First-principles data

At the PBEsol level, the Zn2SrGe2 (100) surface [P4/nmm, no. 129] (slab thickness = 8.7 Å) shows a surface energy of 0.83 J/m².
According to HSE06, a neutral zirconium monovacancy (V_Zr) (next to 4 In and 8 Zr) in InZr6Hf [P4/mmm, no. 123] (vs. pure elements, 32 atoms/cell) (remark: doubtful: it includes the strain energy of another functional's geometry) has a defect formation energy of 1.77 eV.
According to PET-OMat-S (machine-learned potential), a neutral phosphorus-on-aluminum antisite defect (P_Al) (site 1 of 5) in Al5In2P4As3 [R3m, no. 160] (vs. pure elements, 42 atoms/cell) has a defect formation energy of 2.76 eV.
At the r2SCAN level, the (010) surface of CsRbAuP [Ama2] (11.4 Å film) shows a work function of 2.03 eV.
According to r²SCAN+D3(BJ), ordered TaWS3.5Se0.5 [Cm, no. 8] has a volume of 19.0 Å³ per atom.
According to PBEsol, the (100) surface of SrMgGaGe2 [I-4m2] (6.5 Å film) has a density of states within about 0.2 eV of the Fermi level of 0.435 states/eV per atom.
According to LDA, a (001) film of Au2Cu3Al2 (about 13 Å thick (on the ordered crystal's own axes), with In for the outermost Al) has a density of states within about 0.2 eV of the Fermi level of 0.322 states/eV per atom.
At the r2SCAN level, a neutral platinum-on-gallium antisite defect (Pt_Ga) (5-fold site) in Ga3Pt4La2Si [P-4m2, no. 115] (30-atom simulation cell) shows a mean outward shift of the defect site's first shell of neighbours of 0.089 Å and a largest shift of a host atom of 0.333 Å.